First-principles data

r2SCAN+rVV10 predicts that the reaction Al* + 3 F* + 2 CH4(g) → Al vacancy + AlF(CH3)2(g) + 2 HF(g) at a top Al atom (originally bonded to 3 O and 3 F) on fluorinated α-Al$_{2}$O$_{3}$(0001) with 15.3 F/nm² (1.37 nm² surface cell) (remark: this method missed its lab check on which materials etch) has an overall reaction energy per atom removed of 8.66 eV.

r2SCAN+rVV10 gives the reaction Al* + 3 F* + 2 H2(g) → Al vacancy + AlH2F(g) + 2 HF(g) at a top Al atom (originally bonded to 5 F) on α-AlF$_{3}$ (11$\bar{2}$0) (1.39 nm² surface cell) (remark: this method missed its lab check on which materials etch) an overall reaction energy per atom removed of 7.75 eV.

RPBE//r2SCAN+rVV10 gives the reaction Zr* + 4 F* + 4 Hacac(g) → Zr vacancy + Zr(acac)4(g) + 4 HF(g) at a top Zr atom (originally bonded to 6 F) on (100) surface of β-ZrF$_{4}$ (1.54 nm² surface cell) (remark: r2SCAN+rVV10 missed its lab check on which materials etch) an overall reaction energy per atom removed of 2.63 eV.

RPBE//r2SCAN+rVV10 gives the reaction Hf* + 4 F* + 3 Hacac(g) → Hf vacancy + HfF(acac)3(g) + 3 HF(g) at a top Hf atom (originally bonded to 6 F) on amorphous-state HfF$_{4}$ (1.39 nm² surface cell) (remark: r2SCAN+rVV10 missed its lab check on which materials etch; one site of one small amorphous model) an overall reaction energy per atom removed of 1.69 eV.

RPBE//r2SCAN+rVV10 gives the reaction La* + 3 F* + 3 Zn(C2H5)2(g) → La vacancy + La(C2H5)3(g) + 3 ZnF(C2H5)(g) at a top La atom (originally bonded to 9 F) on LaF$_{3}$(0001) slab (1.33 nm² surface cell) (remark: r2SCAN+rVV10 missed its lab check on which materials etch) an overall reaction energy per atom removed of 7.67 eV.

rev-vdW-DF2//r2SCAN+rVV10 predicts that the reaction Hf* + 4 Cl* + 3 HNMe2(g) → Hf vacancy + HfCl(NMe2)3(g) + 3 HCl(g) at a top Hf atom (originally bonded to 4 O and 3 Cl) on Cl-covered monoclinic HfO$_{2}$($\bar{1}$11), 9.2 Cl atoms/nm² (1.31 nm² surface cell) (remark: r2SCAN+rVV10 missed its lab check on which materials etch; includes the strain of a crowded layer; may include a rearrangement of the surface) has an overall reaction energy per atom removed of 3.26 eV.

HSE06-D3(BJ)//r2SCAN+rVV10 predicts that the reaction Ga* + 3 F* + Ga(NMe2)3(g) → Ga vacancy + GaF2(NMe2)(g) + GaF(NMe2)2(g) at a top Ga atom (originally bonded to 5 F) on GaF3(01-12) at its fivefold site (2.01 nm² cell) (remark: r2SCAN+rVV10 missed its lab check on which materials etch) has an overall reaction energy per atom removed of 3.74 eV.

RPBE//r2SCAN+rVV10 predicts that the etch reaction ZrF4(s) + Htfac(g) → ZrF3(tfac)(g) + HF(g) (tfac = trifluoroacetylacetonate) of ZrF$_{4}$ bulk phase (space group C2/c) (remark: only r2SCAN+rVV10 has a lab check's verdict) has an overall reaction energy per atom removed of 0.59 eV.

r2SCAN+rVV10 predicts that the reaction Zn* + 2 F* + Zn(C2H5)2(g) → Zn vacancy + 2 ZnF(C2H5)(g) at a top Zn atom (originally bonded to 5 F) on ZnF$_{2}$(110) slab (1.65 nm² surface cell) (remark: this method missed its lab check on which materials etch) has an overall reaction energy per atom removed of 3.42 eV.

r2SCAN+rVV10 gives the reaction Zn* + 2 CH3COOH(g) → Zn vacancy holding 2 H + Zn(CH3COO)2(g) at a top Zn atom (originally bonded to 3 O) on bare wz-ZnO(10$\bar{1}$0) (1.34 nm² surface cell) (remark: this method missed its lab check on which materials etch) an overall reaction energy per atom removed of -0.36 eV.